First-principles data

cubic Y<sub>2</sub>O<sub>3</sub> (Ia-3), Li<sub>Y</sub>, at the 8a Wyckoff position, CN = 6 (O), d<sub>avg</sub> = 2.28 Å, growth conditions most favourable for incorporation, Δμ(Li) = -2.47 eV, Δμ(Y) = -8.04 eV, zero = pure element | r2SCAN with HSE06 band edges + a polaron self-interaction correction (remark: not checked against measurements) | formation energy with Fermi level at valence band top (charge -1) 4.98 eV
amorphous SiO<sub>2</sub> terminated with free OH groups at 1.4 per nm², etch step (*O)2SiF2 + HF(g) → (*O)SiF3 + *OH (HF breaking the Si-O back bond; once the site has reacted with 1 HF), at the Si atom initially bonded to two F (1.58, 1.58 Å) and two O (1.59, 1.60 Å), 1.60 Å bond cleaved, 1.45 nm² surface cell | transition-state theory on r2SCAN+rVV10 (remark: this method missed its lab check on barriers; one patch of a glass that a learned potential made; one site of one small amorphous model; the surface is metastable, as it has a lower form) | log10 of the rate of crossing the barrier in s⁻¹ (from the gas at 1 Torr, per free site, 25 °C) -4.7 | log10 of the rate of crossing the barrier in s⁻¹ (from the gas at 1 Torr, per free site, 250 °C) -1.7 | log10 of the rate of crossing the barrier in s⁻¹ (from the gas at 1 Torr, per free site, 600 °C) 0.0 | log10 of the rate constant of crossing the barrier in s⁻¹ (from the adsorbed state, 25 °C) -2.9 | log10 of the rate constant of crossing the barrier in s⁻¹ (from the adsorbed state, 250 °C) 3.5 | log10 of the rate constant of crossing the barrier in s⁻¹ (from the adsorbed state, 600 °C) 6.9
nitrogen substituting for oxygen in amorphous indium gallium zinc oxide (In:Ga:Zn = 5:1:6), originally fourfold-coordinated O site, 1.99 Å to Zn, 2.05 Å to In, 2.12 Å to Zn, 2.31 Å to In, Fermi level at the bottom of the conduction band, ½N<sub>2</sub> and ½O<sub>2</sub> as references | HISS (remark: a learned potential made the glass; not checked against measurements, and a related check on crystals missed; a single hole may be bound too weakly; one site in one model) | formation energy (charge 0) 4.45 eV
Si(OEt)4 adsorbed on bare rutile TiO2(110), coverage 0.87 per nm², reacted: split into SiC6H15O3 (on O and Ti) and C2H5O (on Ti), 1 Si-O bond opened | HSE06-D3//r2SCAN+rVV10 (remark: not checked against measurements; depends on the slab's thickness; other products may be lower) | reactive adsorption energy from the gas (negative if exothermic) -3.09 eV
I/γ-TiAl(110) (Al-terminated), 1.37 nm² surface supercell | rev-vdW-DF2 (remark: not checked against measurements; the surface itself rearranges; at best metastable in rev-vdW-DF2; lies above a mixture of thinner and denser layers in rev-vdW-DF2) | mean formation energy per adsorbate (5.8 per nm², against I2(g)) -1.47 eV
bare (0001) face of ruthenium, reaction [C5H6O2]H* + Hf(NMe2)4 → [C5H6O2]Hf(NMe2)3* + HNMe2 (Hf(NMe2)4 = tetrakis(dimethylamido)hafnium) at a full inhibitor layer of acetylacetone (enol) (bound by Hacac → C5H7O2* + ½ H2; 2.5 per nm²), lateral cell area 1.57 nm², under 10 Pa of gas | transition-state theory on rev-vdW-DF2//r2SCAN+rVV10 (remark: not checked against measurements; with estimated vibrations) | log10 of the net rate per site in s⁻¹, ignoring competing reactions (150 °C) -4.3 | log10 of the net rate per site in s⁻¹, ignoring competing reactions (250 °C) -4.8 | log10 of the net rate per site in s⁻¹, ignoring competing reactions (350 °C) -5.1
interstitial F at the coincidence interface of C54 TiSi2(001) with bcc Ta(110), most stable interstitial site, one solute atom per 1.18 nm², matched at 6:15 surface cells, rotated by 10.7°, Ta strained by 1.6% and 0.2%, with a the shortest axis and c the longest | DFT (r2SCAN) (remark: not checked against measurements; an idealized interface, with no sites tried inside the Ta) | segregation energy from an interstitial site in bulk TiSi2 (negative if bound) -1.92 eV
OH-terminated amorphous Al<sub>2</sub>O<sub>3</sub> (7.2 OH nm⁻²), reaction O-H* + SiH4 → O-SiH3* + H2, lateral cell area 1.11 nm², under 10 Pa of gas | transition-state theory on rev-vdW-DF2//r2SCAN+rVV10 (remark: this method missed its lab check on sticking probabilities; a higher saddle may lie on the way; an unconfirmed saddle; an upper limit; from a constrained structure, not a true saddle; one patch of a glass that a learned potential made; other bonds change too; the slab has a lower form) | log10 of the reverse rate constant in s⁻¹ (250 °C) 1.3 | log10 of the reaction probability per collision (250 °C) -7.0
diffusion of the pair of substitutional As and a vacancy on Si sites along the Σ5 (310)[001] symmetric tilt grain boundary in diamond-cubic Si, charge state 0 | DD-PBE0 (remark: not checked against measurements) | segregation energy from the same defect in bulk Si (negative if bound) -1.01 eV
Ge(100)-(2×1), SH + H on every dimer, non-alternating (all SH on the same side of the dimer row), reaction S-H* + Hf(NMe2)4 → S-Hf(NMe2)3* + HNMe2 (first ligand exchange), surface cell area 1.28 nm² | r2SCAN+rVV10 (remark: the reference surface relaxed to a lower form) | zero-point correction to the activation barrier (from the adsorbed state) -0.03 eV | zero-point correction to the transition-state energy (relative to the separated reactants) -0.01 eV | zero-point correction to the adsorption energy before reaction 0.02 eV | zero-point correction to the reaction energy (from the separated reactants to the separated products) 0.11 eV
reaction cyclo[CH2CH2CH2CHCHCH]* → chd* + H* on Si-terminated C54-TiSi2(111), chd: 1,3-cyclohexadiene | RPBE//rev-vdW-DF2 | activation barrier from the adsorbed reactant 0.98 eV
gas-phase dissociative ionization e⁻ + Ge(NMe2)2 → Ge(NMe2)⁺ + NMe2 + 2 e⁻ | PBE0-D3(BJ)//ωB97X-D3(BJ) (remark: not checked against measurements) | thermochemical threshold energy at 0 K 9.27 eV
an isolated pair of neutral Te and Ta atoms, lowest electronic state found, relative to the separate atoms | scalar-relativistic ωB97M-V (remark: not checked against measurements) | interaction energy (0.9 Å apart) 460.2 eV | interaction energy (1 Å apart) 294.4 eV
aqueous cleavage of the Si-O bond of Si(OH)2-O in the ring Si(OH)2O(Si(OH)2O)2 (a cluster model of strained SiO2) by H3PO4, 3 extra explicit H2O, [etchant] = 1 M, associative pathway | LC-ωPBE-D3(BJ)/SMD//B3LYP-D4 (remark: this method missed its lab check) | Gibbs energy barrier at 25 °C (largest rise from the reactants or any minimum reached first) 70.7 kJ/mol | log10 of the Eyring rate per bond in s⁻¹ (25 °C, 1 mol/L of etchant) 0.4
180° polarization domain wall on the (100) plane of orthorhombic Zr<sub>0.75</sub>Hf<sub>0.25</sub>O<sub>2</sub> (space group No. 29, Pca2_1), with the tetragonal pattern kept and the polar layers in register, cations ordered with one Hf in each 12-atom cell | HSE06 on r2SCAN+rVV10 geometries (remark: not checked against measurements; the cell's two walls differ) | wall energy 181.1 mJ/m² | barrier for the whole wall to move one step (with oxygen staying in its cation tetrahedron) 99.5 mJ/m²
O/TiN(111) (1 ML in bulk-continuation N sites, 1/3 of the O present as OH), Hf atom (bonded to 4 O, and to O of the surface) of intact adsorbed Hf(OMe)4, adsorbate coverage of 1.08 per nm² | r2SCAN on r2SCAN+rVV10 geometries (remark: an idealized termination; the hole is probably overscreened in this small cell) | Bader charge of Hf (with the core hole, counting its charge) 2.58 e | adsorbate's gain of Bader electrons with the core hole (which overstates the charge transfer) 0.77
Si-terminated IrSi(011) slab with one Mg atom substituted for Si in its uppermost atomic plane, b < a < c setting | r2SCAN+rVV10 on rescaled rev-vdW-DF2 geometries (remark: the same calculation in rev-vdW-DF2 missed its lab check on pure metals) | substitution energy (Mg taken from solid Mg, Si returned to solid Si) 0.34 eV
H_i in a-In-Ga-Zn-O (In:Ga:Zn = 1:1:4) | DD-PBE0 (remark: a learned potential made the glass; not checked against measurements; in r2SCAN it would probably ionise first at some sites) | standard deviation over sites of the lowest single-hop barrier (charge -1, H moves among the metals) 0.30 eV
amorphous indium gallium zinc oxide with an atomic ratio of In:Ga:Zn = 5:1:3, O atom (bonded to 3 In and 1 Zn at 2.07 to 2.24 Å), undefected host, quenched structure no. 3 | r2SCAN with semicore states (remark: such values missed their lab check; a learned potential made the glass) | quadrupole coupling C_Q of ¹⁷O -0.96 MHz
amorphous InGaZnO4, Zn atom (with a share of the trapped electrons; neighbours O at 1.97, 2.02 and 2.07 Å; nearest metal Zn at 2.38 Å; 2.65 Å from the defect) at interstitial H (charge -1; as a hydroxyl; nearest metals Zn at 2.5 Å, Ga at 2.7 Å, Zn at 2.7 Å, In at 2.8 Å and Zn at 2.8 Å) | DFT (r2SCAN) (remark: not checked against measurements; a learned potential made the glass; metals trap two of the electrons, and in HSE06 such forms are almost never as stable as charge +1; includes a lasting rearrangement of the glass; without the cell's charged background, about 0.2 eV higher per unit of positive charge; with the core hole its sign may differ) | initial-state Zn 1s binding-energy shift (relative to its element's mean in the defect-free film) 0.81 eV | initial-state Zn 1s binding-energy shift (relative to the same atom without the defect) 0.78 eV
amorphous indium gallium zinc oxide with an atomic ratio of In:Ga:Zn = 1:4:1, Zn atom (bonded to 4 O; 3.45 Å from the defect) at interstitial H (charge +1; as a hydroxyl; nearest metals In at 2.4 Å, Ga at 2.5 Å, Ga at 2.6 Å, Ga at 2.8 Å and Ga at 3.0 Å) | DFT (r2SCAN) (remark: such values missed their lab check; a learned potential made the glass) | quadrupole coupling C_Q of ⁶⁷Zn 12.1 MHz | field-gradient asymmetry η 0.87
bcc Mo, single-crystalline, (111) top surface, in-plane current with I ⟂ [10-1], specularity parameter p = 0 at all surfaces | r2SCAN + a Boltzmann size-effect model | thin-film resistivity at 295 K (5 nm thick) 11.6 μΩ cm | thin-film resistivity at 295 K (10 nm thick) 8.44 μΩ cm | thin-film resistivity at 295 K (20 nm thick) 6.82 μΩ cm
gas-phase reaction AuMe3(NMe3) → AuMe3 + NMe3 | PBE0-D3(BJ) | Au-N distance to the leaving ligand in the reactant 2.253 Å | total Wiberg-Mayer bond order to the leaving ligand 0.21 | relaxed force constant of the bond that breaks 105 N/m | Bader charge on the leaving ligand in the reactant 0.19 e | electronic dissociation energy to unrelaxed fragments 141 kJ/mol
gaseous Sn(OMe)3⁺, singlet, cation of: trimethoxotin | ωB97X-D3(BJ) | Hirshfeld charge on the Sn atom 1.06 e | Hirshfeld charge on each methoxo ligand -0.02 e